Computed values

Ga2TeSeS in Cc was studied in r2SCAN, where its n for E ∥ (θ = 63° from z, φ = 0° from x) equals 2.572, its refractive index for polarisation parallel to the b-axis equals 2.606 and its n for E ∥ (θ = 27° from z, φ = 180° from x) equals 2.714. Ba2BiInS5 (barium bismuth indium sulfide) in Cmc21, no. 36 was studied in r²SCAN and r²SCAN+rVV10, where its refractive index for light polarized along the a axis equals 2.642, its refractive index for polarisation parallel to the b-axis equals 2.448 and its n (E ∥ c) equals 2.405. F3GaH3N in Aem2, no. 39 was studied in r2SCAN, where its refractive index for light polarized along the a axis equals 1.507, its refractive index for polarisation parallel to the b-axis equals 1.514 and its n (E ∥ c) equals 1.515. Al2SnTe in I-42d was studied in r²SCAN and r²SCAN+rVV10, where its ordinary refractive index equals 3.361 and its n (E ∥ c) equals 3.405. Within r2SCAN, C11H10Cl2N4OZn in Fdd2, no. 43 is found to have a refractive index for light polarized along the a axis of 1.698, a refractive index for polarisation parallel to the b-axis of 1.633 and a n (E ∥ c) of 1.633. Within r2SCAN, B6CLi in Amm2, no. 38 is found to have a refractive index for light polarized along the a axis of 2.920, a refractive index for polarisation parallel to the b-axis of 2.450 and a n (E ∥ c) of 2.601. hardystonite (Ca2O7Si2Zn) was studied in r2SCAN, where its ordinary refractive index equals 1.700 and its n (E ∥ c) equals 1.691. As measured, Ca2O7Si2Zn (P-421m) has a refractive index of 1.67 (hardystonite, at 589 nm, in the basal plane) and a refractive index of 1.6624 (hardystonite, at 589 nm, along c). Within r2SCAN, SrBi2SnO6 (strontium bismuth tin oxide) in R3, no. 146 is found to have an ordinary refractive index of 2.277 and a n (E ∥ c) of 2.206. Ba2F2GeTe2 in P-4m2, no. 115 was studied in r2SCAN, where its ordinary refractive index equals 2.682 and its n (E ∥ c) equals 2.238. ZnTa2O6 (zinc tantalum oxide) in Imm2, no. 44 was studied in r2SCAN, where its refractive index for light polarized along the a axis equals 2.316, its refractive index for polarisation parallel to the b-axis equals 2.284 and its n (E ∥ c) equals 2.173. Within r²SCAN and r²SCAN+rVV10, Ba2YAlS5 (barium yttrium aluminum sulfide) in Cmc21, no. 36 is found to have a refractive index for light polarized along the a axis of 2.247, a refractive index for polarisation parallel to the b-axis of 2.190 and a n (E ∥ c) of 2.170. Ag2BaSSe3Si in P1, no. 1 was studied in r²SCAN and r²SCAN+rVV10, where its n for E ∥ (θ = 85° from z, φ = −134° from x) equals 2.415, its n for E ∥ (θ = 49° from z, φ = 132° from x) equals 2.544 and its n for E ∥ (θ = 42° from z, φ = −39° from x) equals 2.620. GaPS2Se2 in P222, no. 16 was studied in r2SCAN, where its refractive index for light polarized along the a axis equals 2.187, its refractive index for polarisation parallel to the b-axis equals 2.263 and its n (E ∥ c) equals 2.095. Within r²SCAN and r²SCAN+rVV10, Ga2Te5 (gallium telluride) in Cmc21, no. 36 is found to have a refractive index for light polarized along the a axis of 4.205, a refractive index for polarisation parallel to the b-axis of 3.157 and a n (E ∥ c) of 3.366. Within r2SCAN, AgCuLa2O2Te2 in P-4m2, no. 115 is found to have an ordinary refractive index of 2.811 and a n (E ∥ c) of 2.691. Within r2SCAN, B6BrCs3H12Se4 in P63mc, no. 186 is found to have an ordinary refractive index of 1.755 and a n (E ∥ c) of 1.756.